First-principles data

r2SCAN run on MgGaAlS3Te (space group P1, triclinic) finished: maximum phonon frequency at Γ (simulation cell) = 434.0 cm^-1